Calculated properties

HSE06 ΔSCF on r2SCAN+rVV10 geometries run on bare (010)-oriented β-Ga2O3 surface, surface Ga atom (bonded to 3 O, and to N of the adsorbate; 0.3 Å below the adsorbate-free surface's top heavy atom) beside reacted SiH(NMe2)3 (split into C4H12N2Si (on Ga and O), H (on Ga) and C2H6N (on Ga)), areal coverage of 0.73 per square nanometer (remark: its lab check passed, but had no case like this; the surface is metastable, as it has a lower form; its calibration, in a metal, may not carry over; other products may be lower) finished: core-level Ga 2p3/2 binding energy (from the vacuum level of the adsorbate-free surface, calibrated to one measured line) = 1123.29 eV